{"formula": "ordered Sc0.4Ga0.2Al0.4N", "sg": "R3m", "xc": "PBEsol", "electron effective mass [m₀]": 0.42}
{"formula": "LaBiSc2O6", "sg": "R3", "xc": "LDA", "electron effective mass [m₀]": 0.65}
{"formula": "Mg4PAsI2", "sg": "P2/m", "xc": "PBEsol", "remark": "doubtful", "electron effective mass [m₀]": 0.25}
{"formula": "Cu2ZnY2Se5", "sg": "Cm", "xc": "r2SCAN+SOC", "electron effective mass [m₀]": 0.27}
{"formula": "Li3AgSi2O6", "sg": "P2_1", "xc": "PBEsol", "electron effective mass [m₀]": 0.56}
{"formula": "In5AlP4As2", "sg": "P3m1", "xc": "PBEsol", "electron effective mass [m₀]": 0.05}
{"formula": "GaNbO4", "sg": "I-4m2", "xc": "LAK", "remark": "doubtful", "electron effective mass [m₀]": 0.63}
{"formula": "HfSnSe3S", "sg": "Cm", "xc": "rVV10", "remark": "doubtful", "electron effective mass [m₀]": 0.53}
{"formula": "ordered AlP0.5As0.25Sb0.25", "sg": "Amm2", "xc": "r2SCAN", "electron effective mass [m₀]": 0.28}
{"formula": "RbCdSbBr3Cl3", "sg": "P1", "xc": "OFR2", "electron effective mass [m₀]": 1.01}
{"formula": "ordered BaAgAs0.5P0.5", "sg": "P-6m2", "xc": "HSE06", "remark": "doubtful", "electron effective mass [m₀]": 0.50}
{"formula": "Zn2SiO4", "sg": "I-42m", "xc": "LMBJ", "electron effective mass [m₀]": 0.47}
{"formula": "CsKScBiSe4", "sg": "P2/m", "xc": "r2SCAN", "electron effective mass [m₀]": 0.41}
{"formula": "ordered In0.5Ga0.5P0.75Sb0.25", "sg": "Cmm2", "xc": "r2SCAN", "electron effective mass [m₀]": 0.07}
{"formula": "KNaTe", "sg": "P-62m", "xc": "HSE06", "electron effective mass [m₀]": 0.22}
{"formula": "SnBiO2I", "sg": "I4mm", "xc": "TM", "electron effective mass [m₀]": 0.26}